We ran r²SCAN on Mo2Ga2C (P6_3/mmc, hexagonal) and found that its photon-energy span of the hyperbolic band is 0.26 eV, its C*ab is 2, its color coordinate L* is 78, its a* is 0.00, its b* value is 1 and its smallest principal plasma frequency ħω_p is 1.38 eV.
When NaPdCd2 (Fm-3m, cubic) is calculated with r²SCAN, the photon-energy span of the hyperbolic band is 0.00 eV, the C*ab is 5, the color coordinate L* is 87, the a* is 2, the b* value is 5 and the smallest principal plasma frequency ħω_p is 7.52 eV.
We ran r²SCAN on Sc2Rh6C (Fm-3m, cubic) and found that its photon-energy span of the hyperbolic band is 0.00 eV, its C*ab is 4, its color coordinate L* is 78, its a* is -3, its b* value is -3 and its smallest principal plasma frequency ħω_p is 5.18 eV.
When Pd5HgIn4 (R-3m, rhombohedral) is calculated with r²SCAN, the photon-energy span of the hyperbolic band is 0.00 eV, the C*ab is 17, the color coordinate L* is 70, the a* is 17, the b* value is -2 and the smallest principal plasma frequency ħω_p is 7.13 eV.